Q: What does r2SCANh give for HfGe2SiO8 (No. 6) (biaxially strained by +1.6% in the (001) plane, cell otherwise fixed) (remark: doubtful: it includes the strain energy of another functional's geometry)?
A: The strain energy is 17.33 meV per atom.

Task: estimate the optB88-vdW result for 2H-tungsten diselenide (-2% equibiaxial strain in (0001)).
Answer: strain energy 11.94 meV per atom and average in-plane stress (tensile positive) -4.635 GPa

Q: What does PET-OMat-S (machine-learned potential) give for Ti2Fe4SnC (No. 123) (biaxially strained by -3.6% in the (100) plane, cell otherwise fixed)?
A: The strain energy is 48.37 meV per atom and the average in-plane stress (tensile positive) is -20.02 GPa.

Q: What does PBE give for In5PAs4 (No. 82) (uniaxially strained by -3% along [100])?
A: The strain energy is 4.149 meV per atom and the uniaxial stress (tension positive) is -1.506 GPa.